Calculated properties

At the rev-vdW-DF2 level, substitutional Sc on one Al site 5.4 Å below the Al-terminated Al3Ti(110) surface shows a Sc z-coordinate relative to the top atoms of the clean slab (positive towards vacuum) of -5.27 Å, an off-site displacement of Sc of 0.08 Å, a shortest d(Sc–Al) of 2.78 Å, a shortest d(Sc–Ti) of 2.88 Å, a Sc Bader charge of 1.08 e and a maximum displacement of the host atoms of 0.16 Å.